First-principles data

| crystal | system | method | E_kin(atom)/E_kin(mode) for C at 1.48 Å from the defect's C (higher ratio of 2 such atoms) | E_kin(atom)/E_kin(mode) for C at 1.52 Å from the defect's C (higher ratio of 2 such atoms) | mode KE fraction on a C neighbor at 1.52 Å from the defect C (lower value of 2 such neighbors) | mode KE fraction on a C neighbor at 1.48 Å from the defect C (lower value of 2 such neighbors) |
|---|---|---|---|---|---|---|
| 4H-SiC | carbon-carbon pair (C_{Si}–Cᵢ), 4H polytype, charge +1, Cs symmetry, local vibrational mode: the 5th highest of 7, mostly of atoms other than the defect's C and C, in a phonon gap | r2SCAN | 0.16 | 0.14 | 0.12 | 0.09 |